First-principles data

Q: What does r²SCAN, for its lowest face give for Se8S [P1]?
A: The surface energy γ is 0.06 J/m2.

Task: estimate the r²SCAN, for its lowest face result for Ga2In7Ni9 [P6/mmm].
Answer: surface energy γ 1.25 J/m2 and work function 4.62 eV